Calculated properties

* amorphous InGaZnO4 (cooled at 3 K/ps), Zn atom (bonded to 4 O; 3.76 Å from the defect) at interstitial H (charge +1; as a hydroxyl; nearest metals Zn at 2.4 Å, Zn at 2.5 Å, In at 2.7 Å, Ga at 2.7 Å and Zn at 2.8 Å): r2SCAN (remark: such values missed their lab check; a learned potential made the glass; includes a lasting rearrangement of the glass) quadrupole coupling C_Q of ⁶⁷Zn -9.7 MHz, field-gradient asymmetry η 0.35